Simulation summary

Compound	System	Method	Remark	Result
S vacancy plus H close to the interface between amorphous Al2O3 and a MoS2 monolayer	1.5 Å from interface 1 in monolayer MoS2	HISS	one site in one model; the passivant doesn't stay bonded at the defect; its depth differs with its charge; the same calculation in HSE06 missed its lab check	transition level above valence band of monolayer MoS2 (+1/0) 0.94 eV
an S vacancy with added N near the interface of amorphous SiO2 on monolayer MoS2	1.5 Å into the monolayer MoS2 from interface 1	HISS	one site in one model; the same calculation in HSE06 missed its lab check	transition level above valence band of monolayer MoS2 (0/-1) 0.80 eV